DFT results

We ran r2SCAN on Na4TeO5 (#79) and found that its mean electron effective mass is 0.51 m_e. When Cd4ZnSTe4 (Cm) is calculated with GLLB-SC, the mean electron effective mass is 0.09 m_e. When 21R-SiC (#160) (external pressure of 4 GPa) is calculated with r2SCAN, the mean electron effective mass is 0.48 m_e. Measurements on SiC (α, P63mc) at ambient pressure find an electron mass of 0.6 m_e (averaged effective mass). We ran r2SCAN+D3(BJ) on C8H4Cl2N2 (#15) (external pressure of 2 GPa) and found that its mean electron effective mass is 2.92 m_e. When C14H12Cl6Si2 (#2) is calculated with r2SCAN+D3(BJ) (remark: doubtful), the mean electron effective mass is 2.57 m_e. We ran r2SCAN on CoK5SeO2 (#123) and found that its mean electron effective mass is 0.74 m_e. When SnRb2SeTe (#11) is calculated with r2SCAN, the mean electron effective mass is 0.38 m_e. We ran r2SCAN on KB2SbO6 (#148) and found that its mean electron effective mass is 0.82 m_e. We ran rev-vdW-DF2 on SnTeS4 (#10) (+1.5% shear deformation between [100] and [010]) and found that its mean electron effective mass is 0.37 m_e. We ran r2SCAN+SOC on Al5GaInAs7 (#160) and found that its mean electron effective mass is 0.12 m_e. When Ba2SOCl2 (C2) is calculated with HSE12s, the mean electron effective mass is 0.95 m_e. When Ga6PAs5 (C2) is calculated with PBEsol, the mean electron effective mass is 0.04 m_e. We ran PBEsol on CdMg2S2Te (#36) (ε_biax = +1.5% in the (001) plane) and found that its mean electron effective mass is 0.19 m_e. We ran r2SCAN+rVV10 on C3H3BrN2O3 (#11) and found that its mean electron effective mass is 4.12 m_e. When Ga2SiO5 (#62) (external pressure of 3 GPa) is calculated with PBEsol, the mean electron effective mass is 0.35 m_e. When Mg5OSe4 (#71) is calculated with PBEsol, the mean electron effective mass is 0.17 m_e.